First-principles data

r²SCAN+rVV10 with HSE06 band edges predicts that a fluorine substitutional on tellurium in BiSiTe3 [R-3] (at the chemical potential limit most favorable to the defect) (remark: further charges may be stable) has a charge-state +1 formation energy (E_F at the VB maximum) of 0.75 eV and a charge-state -1 formation energy (E_F at the VB maximum) of 2.93 eV.